Calculated properties

Q: What does optB88-vdW//rev-vdW-DF2 give for Ir(acac)3 adsorbed on Ir(111) precovered with 3.7 NH per nm² (1.61 nm² cell, acac: acetylacetonate) (remark: the same calculation in rev-vdW-DF2 missed its lab check on clean surfaces; the layer has a lower arrangement that the search missed; the search may have missed a lower arrangement of the layer)?
A: The adsorption energy (negative values indicate binding) is -1.28 eV and the E_ads − E_ads(clean surface), positive if weaker is 0.94 eV.

Task: estimate the HSE06-D3//r²SCAN+rVV10 result for Ti(OiPr)4 adsorbed on bare rutile TiO2(110) (coverage 0.65 per nm², intact) (remark: not checked against measurements; depends on the slab's thickness; at best metastable, as a reacted form is lower in r2SCAN+rVV10).
Answer: E_ads (negative for stable adsorption) -2.86 eV

Task: estimate the ωB97M-V//r²SCAN+rVV10 result for H2O2 on the bare (110) surface of rutile SnO2 (associative (non-dissociative) adsorption at 0.78 nm⁻²) (remark: depends on the slab's thickness; at best metastable, as a reacted form is lower in r2SCAN+rVV10).
Answer: E_ads (negative for stable adsorption) -1.64 eV

Q: What does optB88-vdW//rev-vdW-DF2 give for Al(CH3CH(CH2)CH3)3 adsorbed on Al/Ni-terminated NiAl(110) precovered with 6.1 Cl per nm² (surface cell area 1.64 nm²) (remark: the same calculation in rev-vdW-DF2 missed its lab check on clean surfaces; the layer rearranges into a higher form than its reference, and a lower one may exist; an adsorbed state may be short-lived; it may split as it lands; the search may have missed a lower arrangement of the layer)?
A: The adsorption energy (negative values indicate binding) is -1.31 eV.

Task: estimate the rev-vdW-DF2 result for H2 on Ni/Si-terminated NiSi(111) with 6.9 preadsorbed Cl atoms/nm² (surface cell area 1.16 nm²) (remark: this method missed its lab check on clean surfaces).
Answer: adsorption energy (negative values indicate binding) -0.08 eV and E_ads − E_ads(clean surface), positive if weaker -0.01 eV

Task: estimate the rev-vdW-DF2//r²SCAN+rVV10 result for SiCl2 adsorbed on Si(111), with one H on each top Si atom (coverage 0.87 per nm², intact) (remark: not checked against measurements).
Answer: E_ads (negative for stable adsorption) -0.39 eV

Task: estimate the r²SCAN+rVV10 result for BCl3 on clean monoclinic WO3(001) (associative (non-dissociative) adsorption at 0.92 nm⁻²) (remark: not checked against measurements).
Answer: E_ads (negative for stable adsorption) -1.07 eV

Task: estimate the r²SCAN+rVV10 result for Mo(CO)6 on 4H-polytype SiC(0001) whose top Si atoms each carry one H (associative (non-dissociative) adsorption at 1.02 nm⁻²) (remark: not checked against measurements).
Answer: E_ads (negative for stable adsorption) -0.29 eV

Task: estimate the RPBE//rev-vdW-DF2 result for cyclo[C(CH2CH3)CH2CH2CH2CH] adsorbed on Co/Si-terminated CoSi2(110) (remark: the same calculation in rev-vdW-DF2 missed its lab check).
Answer: adsorption energy (negative values indicate binding) 0.26 eV and ΔE_form (ref. CH4(g) and H2(g)) 7.05 eV

Task: estimate the r²SCAN+rVV10 result for BCl3 adsorbed on GaAs(100)-(2×2), ending in As-S pairs (coverage 0.78 per nm², intact) (remark: not checked against measurements).
Answer: E_ads (negative for stable adsorption) -0.64 eV

Task: estimate the r²SCAN+rVV10//rev-vdW-DF2 result for (CH3)2NNH2 on the COD-covered Ru(0001) surface (1.3 COD nm⁻²) (1.59 nm² cell, cod: 1,5-cyclooctadiene) (remark: the same calculation in rev-vdW-DF2 missed its lab check on clean surfaces).
Answer: adsorption energy (negative values indicate binding) -1.63 eV

Q: What does optB88-vdW//rev-vdW-DF2 give for surface-bound SiI3N(CH3)2 on (210)-oriented HfSi (silicon termination, axial lengths b < c < a) (remark: the same calculation in rev-vdW-DF2 missed its lab check; an adsorbate has partly split; some starts fell apart, so it may be short-lived)?
A: The adsorption energy (negative values indicate binding) is -2.58 eV and the formation energy with respect to gaseous CH4, NH3, SiH4, HI and H2 is -3.34 eV.

Task: estimate the optB88-vdW//rev-vdW-DF2 result for Ru(Me-amd)2(CO)2 adsorbed on Al-terminated RuAl(100) precovered with 2.5 CH3 per nm² (1.61 nm² cell, Me-amd: N,N'-dimethylacetamidinate) (remark: the same calculation in rev-vdW-DF2 missed its lab check on clean surfaces).
Answer: adsorption energy (negative values indicate binding) -3.11 eV and E_ads − E_ads(clean surface), positive if weaker -0.68 eV

Q: What does HSE06-D3//r²SCAN+rVV10 give for AlEt3 adsorbed on hydroxylated bixbyite In2O3(111), with 3.4 bridging OH per nm² (associative (non-dissociative) adsorption at 0.56 nm⁻²) (remark: not checked against measurements; counts from the monomer, though the vapour can be largely dimers; at best metastable, as a reacted form is lower in r2SCAN+rVV10)?
A: The E_ads (negative for stable adsorption) is -2.37 eV.

Task: estimate the HSE06-D3//r²SCAN+rVV10 result for N2H4/hydroxylated wz-ZnO(0001) with a bridging OH coverage of 5.6 nm⁻² (associative (non-dissociative) adsorption at 0.92 nm⁻²) (remark: not checked against measurements; the slab has an unscreened polarization field; a bond of the surface opens).
Answer: E_ads (negative for stable adsorption) -1.68 eV

Q: What does RPBE//rev-vdW-DF2 give for RhCl(PF3)2(ads) on O-precovered Rh(111) with an O areal density of 5.1 × 10^14 cm⁻² (surface cell area 1.57 nm²) (remark: the same calculation in rev-vdW-DF2 missed its lab check on clean surfaces)?
A: The adsorption energy (negative values indicate binding) is -0.80 eV.

Q: What does RPBE//rev-vdW-DF2 give for WOF4 adsorbed on the W-precovered (18.5 nm⁻²), Si-terminated (112) surface of tetragonal WSi2 (surface cell area 1.24 nm²) (remark: the same calculation in rev-vdW-DF2 missed its lab check on clean surfaces; an adsorbed state may be short-lived; it may split as it lands; the layer is metastable)?
A: The adsorption energy (negative values indicate binding) is -4.15 eV.

Task: estimate the RPBE//rev-vdW-DF2 result for atomic F adsorbed on Si-terminated NbSi2(10-12) precovered with 16.3 F per nm² (1.53 nm² cell) (remark: the same calculation in rev-vdW-DF2 missed its lab check on clean surfaces; the surface itself rearranges; the layer rearranges into a higher form than its reference, and a lower one may exist; the layer has a lower arrangement that the search missed; may include a further rebuilding of the surface).
Answer: adsorption energy (negative values indicate binding) -4.11 eV and E_ads − E_ads(clean surface), positive if weaker 0.53 eV

Q: What does rev-vdW-DF2 give for MoF6 adsorbed on Si-terminated tetragonal MoSi2(112) precovered with 6.5 Cl per nm² (1.24 nm² cell) (remark: this method missed its lab check on clean surfaces; the surface itself rearranges; the layer rearranges into a higher form than its reference, and a lower one may exist; may include a further rebuilding of the surface)?
A: The adsorption energy (negative values indicate binding) is -0.97 eV.

Q: What does HSE06-D3//r²SCAN+rVV10 give for SiH2Cl2 adsorbed on GaN(0001), with three F for every four top Ga atoms (coverage 0.95 per nm², intact) (remark: not checked against measurements; the slab has an unscreened polarization field; at best metastable, as a reacted form is lower in r2SCAN+rVV10; a bond of the surface opens)?
A: The E_ads (negative for stable adsorption) is -1.69 eV.

Task: estimate the RPBE//rev-vdW-DF2 result for Al(EtCp)(CH3)2 adsorbed on Al-terminated Ni2Al3(10-11) (remark: the same calculation in rev-vdW-DF2 missed its lab check; an adsorbate's ring lies on the surface, and has nearly left its metal).
Answer: adsorption energy (negative values indicate binding) -0.52 eV and formation energy with Al(s), CH4(g) and H2(g) as reference states 8.82 eV

Task: estimate the r²SCAN+rVV10//rev-vdW-DF2 result for N2H4(ads) on I-precovered Mo(110) with an I areal density of 6.2 × 10^14 cm⁻² (surface cell area 1.12 nm²) (remark: the same calculation in rev-vdW-DF2 missed its lab check on clean surfaces).
Answer: adsorption energy (negative values indicate binding) -1.22 eV and E_ads − E_ads(clean surface), positive if weaker 0.65 eV

Q: What does rev-vdW-DF2 give for BCl3 on the bare TiC(100) surface (associative (non-dissociative) adsorption at 0.82 nm⁻²) (remark: the same calculation in r2SCAN+rVV10 missed its lab check)?
A: The E_ads (negative for stable adsorption) is -1.78 eV.

Task: estimate the r²SCAN+rVV10 result for O2 on the (101) surface of α-cristobalite SiO2 carrying 4.9 Cl atoms per nm² (associative (non-dissociative) adsorption at 0.61 nm⁻²) (remark: not checked against measurements).
Answer: E_ads (negative for stable adsorption) -0.14 eV

Q: What does r²SCAN+rVV10//rev-vdW-DF2 give for CH3CHCH2* on Al/Cu-terminated θ-CuAl2(101) (remark: the same calculation in rev-vdW-DF2 missed its lab check)?
A: The adsorption energy (negative values indicate binding) is -0.49 eV and the ΔE_form (ref. CH4(g) and H2(g)) is 2.68 eV.

Task: estimate the RPBE//rev-vdW-DF2 result for Si3H8 adsorbed on the CO-precovered Si-terminated Mo3Si(110) surface (3.0 CO/nm²) (surface cell area 1.35 nm²) (remark: the same calculation in rev-vdW-DF2 missed its lab check on clean surfaces; it may split as it lands).
Answer: adsorption energy (negative values indicate binding) -0.85 eV and E_ads − E_ads(clean surface), positive if weaker 0.10 eV

Q: What does rev-vdW-DF2//r²SCAN+rVV10 give for CO adsorbed on β-Si3N4(10-10) with 4.5 NH2 and 4.5 NH per nm² (coverage 0.76 per nm², intact) (remark: not checked against measurements)?
A: The E_ads (negative for stable adsorption) is -0.19 eV.

Task: estimate the rev-vdW-DF2 result for CH3 adsorbed on the (110) face of IrAl terminated by both aluminum and iridium and already bearing 15.6 iridium adatoms per square nanometer (surface cell area 1.02 nm²) (remark: this method missed its lab check on clean surfaces; an adsorbed state may be short-lived).
Answer: adsorption energy (negative values indicate binding) -2.43 eV and E_ads − E_ads(clean surface), positive if weaker -0.38 eV

Q: What does r²SCAN+rVV10//rev-vdW-DF2 give for the CH3NCH2/Pt(111) adsorption system (remark: the same calculation in rev-vdW-DF2 missed its lab check)?
A: The adsorption energy (negative values indicate binding) is -1.99 eV and the reaction energy to form it from the gases CH4, NH3 and H2 is 1.50 eV.

Task: estimate the rev-vdW-DF2 result for AlCl3 adsorbed on Al/Co-terminated CoAl(110) precovered with 14.3 Al per nm² (0.91 nm² cell) (remark: this method missed its lab check on clean surfaces).
Answer: adsorption energy (negative values indicate binding) -2.34 eV

Q: What does r²SCAN+rVV10//rev-vdW-DF2 give for Al(Me-amd)I2 adsorbed on Al/Cu-terminated η2-CuAl(001) (axes b < c < a) (Me-amd: N,N'-dimethylacetamidinate) (remark: the same calculation in rev-vdW-DF2 missed its lab check)?
A: The adsorption energy (negative values indicate binding) is -2.75 eV and the formation energy relative to Al(s), CH4(g), NH3(g), HI(g) and H2(g) is -1.13 eV.

Q: What does r²SCAN+rVV10 give for CHF3 adsorbed on θ-TaN(0001), with a full layer of NH in the places of the next N (coverage 1.12 per nm², intact) (remark: not checked against measurements; an idealized termination)?
A: The E_ads (negative for stable adsorption) is -0.30 eV.